First-principles data

DFT (LDA) predicts that rhombohedral InGaSe$_2$ in R3m, #160 (under uniaxial strain of +4.5% in the [1-100] direction, other dimensions fixed) has an energy difference ΔE with respect to the unstrained lattice of 12.66 meV per atom and a σ$_{uniaxial}$ (tensile > 0) of 3.361 GPa.

PET-MAD-S 1.6 (machine-learned potential) gives orthorhombic NbHf$_3$O$_8$ in C222, #21 (under uniaxial strain of +2.4% in the [100] direction, other dimensions fixed) an energy difference ΔE with respect to the unstrained lattice of 6.667 meV per atom and a σ$_{uniaxial}$ (tensile > 0) of 6.315 GPa.

DFT-PBE gives monoclinic HfNbN$_2$ in C2/m, #12 (under uniaxial strain of +2.4% in the [100] direction, other dimensions fixed) (remark: doubtful) an energy difference ΔE with respect to the unstrained lattice of 9.558 meV per atom.

DFT-r2SCAN gives tetragonal NaGe$_5$ in P-42$_1$m, #113 (-1% axial strain in the [110] direction) (remark: doubtful) an energy difference ΔE with respect to the unstrained lattice of 1.066 meV per atom.

DFT-PBEsol predicts that monoclinic FeAs$_4$ in C2/c, #15 (under biaxial strain of +1.5% in the (100) plane) has an energy difference ΔE with respect to the unstrained lattice of 5.483 meV per atom and an average in-plane normal stress (+ tensile, − compressive) of 3.255 GPa.

MACE-MPA-0 (machine-learned potential) gives triclinic Ge$_2$SnSiO$_8$ in P1, #1 (under biaxial strain of -1.5% in the (001) plane) an energy difference ΔE with respect to the unstrained lattice of 1.512 meV per atom and an average in-plane normal stress (+ tensile, − compressive) of -0.891 GPa.

PET-OMat-S+D3(BJ) (machine-learned potential) predicts that β-GaSe in P63/mmc (+1.12% shear strain between [1-100] and [0001]) has an energy difference ΔE with respect to the unstrained lattice of 0.083 meV per atom and a τ$_{shear}$ of 0.094 GPa.

DFT-PBE predicts that marcasite-type RuSb$_2$ in Pnnm, #58 (under biaxial strain of +0.75% in the (100) plane) has an energy difference ΔE with respect to the unstrained lattice of 1.583 meV per atom and an average in-plane normal stress (+ tensile, − compressive) of 1.425 GPa.

SCAN gives trigonal SiGe in P3m1, #156 (under uniaxial strain of +3.6% in the [11-20] direction, other dimensions fixed) an energy difference ΔE with respect to the unstrained lattice of 14.54 meV per atom and a σ$_{uniaxial}$ (tensile > 0) of 5.882 GPa.

MACE-MPA-0 (machine-learned potential) predicts that rhombohedral ScIn$_2$GaO$_6$ in R3, #146 (under biaxial strain of -2% in the (0001) plane) has an energy difference ΔE with respect to the unstrained lattice of 10.15 meV per atom and an average in-plane normal stress (+ tensile, − compressive) of -6.822 GPa.

DFT-PBE predicts that NaNbO3 in R3c (+1.5% uniaxial strain along [0001]) has an energy difference ΔE with respect to the unstrained lattice of 1.144 meV per atom and a σ$_{uniaxial}$ (tensile > 0) of 2.193 GPa.

DFT-PBEsol gives orthorhombic BaSnHf$_2$O$_6$ in Pmm2, #25 (ε$_{biax}$ = +1.6% in the (001) plane, all other strains zero) an energy difference ΔE with respect to the unstrained lattice of 7.420 meV per atom and an average in-plane normal stress (+ tensile, − compressive) of 5.446 GPa.

CHGNet 0.3.0+D3(BJ) (machine-learned potential) predicts that demicheleite-(Cl) (BiSCl) in Pnma (-3% uniaxial strain along [010]) (remark: doubtful: it relaxed to a cell whose proportions differ from the given one's by over 8%) has an energy difference ΔE with respect to the unstrained lattice of 1.476 meV per atom and a σ$_{uniaxial}$ (tensile > 0) of -0.726 GPa.

PBEsol0 predicts that Sc2Ge2Se2S3 in P3m1 (-1% biaxial strain in the (0001) plane) (remark: doubtful: it includes the strain energy of another functional's geometry) has an energy difference ΔE with respect to the unstrained lattice of -5.343 meV per atom.

DFT-r2SCAN predicts that zinc-blende AlP in F-43m (-0.8% uniaxial strain along [110]) has an energy difference ΔE with respect to the unstrained lattice of 0.565 meV per atom and a σ$_{uniaxial}$ (tensile > 0) of -1.108 GPa.

PET-MAD-S 1.6 (machine-learned potential) predicts that rhombohedral GaAlSb$_2$ in R3m, #160 (under biaxial strain of +1% in the (0001) plane) has an energy difference ΔE with respect to the unstrained lattice of 1.932 meV per atom and an average in-plane normal stress (+ tensile, − compressive) of 1.047 GPa.

MACE-MPA-0+D3(BJ) (machine-learned potential) predicts that CaZn2P2 in P-3m1 (-1.5% biaxial strain in the (10-10) plane) has an energy difference ΔE with respect to the unstrained lattice of 4.070 meV per atom and an average in-plane normal stress (+ tensile, − compressive) of -2.381 GPa.

GFN1-xTB (tight binding) predicts that w-BN (ε$_{biax}$ = +1.5% in the (0001) plane, all other strains zero) has an energy difference ΔE with respect to the unstrained lattice of 8.576 meV per atom and an average in-plane normal stress (+ tensile, − compressive) of 14.98 GPa.

PET-OMat-S (machine-learned potential) predicts that monoclinic ZrGeSi$_2$O$_8$ in P2/m, #10 (under biaxial strain of +1% in the (100) plane) has an energy difference ΔE with respect to the unstrained lattice of 2.419 meV per atom and an average in-plane normal stress (+ tensile, − compressive) of 3.936 GPa.

EAM (force field) predicts that CoPd2Ni in P4/mmm (-1.5% biaxial strain in the (110) plane) has an energy difference ΔE with respect to the unstrained lattice of 4.794 meV per atom and an average in-plane normal stress (+ tensile, − compressive) of -3.893 GPa.

PET-MAD-S 1.6 (machine-learned potential) predicts that tetragonal BaAl$_4$ in I4/mmm, #139 (ε$_{biax}$ = -4.5% in the (100) plane, all other strains zero) has an energy difference ΔE with respect to the unstrained lattice of 44.94 meV per atom and an average in-plane normal stress (+ tensile, − compressive) of -7.555 GPa.

PET-OMAD-S (machine-learned potential) predicts that rhombohedral InGa$_3$P$_4$ in R3m, #160 (under biaxial strain of +1.6% in the (11-20) plane) has an energy difference ΔE with respect to the unstrained lattice of 5.073 meV per atom and an average in-plane normal stress (+ tensile, − compressive) of 2.355 GPa.

PET-OMat-S (machine-learned potential) gives cubic SmS in Fm-3m, #225 (-2% axial strain in the [110] direction) an energy difference ΔE with respect to the unstrained lattice of 0.859 meV per atom and a σ$_{uniaxial}$ (tensile > 0) of -0.700 GPa.

DFT-PBEsol predicts that pyrite-type PtP$_2$ (ε$_{biax}$ = +3% in the (001) plane, all other strains zero) has an energy difference ΔE with respect to the unstrained lattice of 40.08 meV per atom and an average in-plane normal stress (+ tensile, − compressive) of 12.94 GPa.

PET-MAD-S 1.6 (machine-learned potential) predicts that a two-dimensional crystal of Sb$_2$S$_3$ (+1.2% uniaxial strain along the shortest lattice vector) has an energy difference ΔE with respect to the unstrained lattice of 0.608 meV per atom and a uniaxial stress as force per unit width (positive for tension) of 0.606 N/m.

MACE-MPA-0+D3(BJ) (machine-learned potential) gives a two-dimensional crystal of WSSe (isotropic in-plane strain of +1%) an energy difference ΔE with respect to the unstrained lattice of 2.768 meV per atom and an avg. in-plane σ$_{2D}$ (tension > 0) of 1.462 N/m.

GFN1-xTB (tight binding) gives monoclinic Co$_2$Ni$_2$GeSi$_3$ in Pm, #6 (under biaxial strain of +1.6% in the (001) plane) an energy difference ΔE with respect to the unstrained lattice of 4.289 meV per atom and an average in-plane normal stress (+ tensile, − compressive) of 2.721 GPa.

DFT-r2SCAN gives LT-TiPtGe (under biaxial strain of +1% in the (111) plane) an energy difference ΔE with respect to the unstrained lattice of 3.357 meV per atom and an average in-plane normal stress (+ tensile, − compressive) of 3.032 GPa.

PET-OMat-S (machine-learned potential) gives monoclinic Li$_5$SbO$_5$ in C2/m, #12 (-1.5% axial strain in the [001] direction) an energy difference ΔE with respect to the unstrained lattice of 1.388 meV per atom and a σ$_{uniaxial}$ (tensile > 0) of -2.971 GPa.

PET-OMAD-S (machine-learned potential) predicts that trigonal InAlPAs in P3m1, #156 (under biaxial strain of -1.6% in the (0001) plane) has an energy difference ΔE with respect to the unstrained lattice of 5.466 meV per atom and an average in-plane normal stress (+ tensile, − compressive) of -2.280 GPa.

rigid-ion Morse (force field) gives cubic SrTiO$_3$ (under uniaxial strain of -1.5% in the [001] direction, other dimensions fixed) an energy difference ΔE with respect to the unstrained lattice of 2.276 meV per atom and a σ$_{uniaxial}$ (tensile > 0) of -4.133 GPa.

MACE-MPA-0 (machine-learned potential) predicts that a sheet of TaMoS4 (+1.5% biaxial strain in its plane) has an energy difference ΔE with respect to the unstrained lattice of 6.154 meV per atom and an avg. in-plane σ$_{2D}$ (tension > 0) of 2.020 N/m.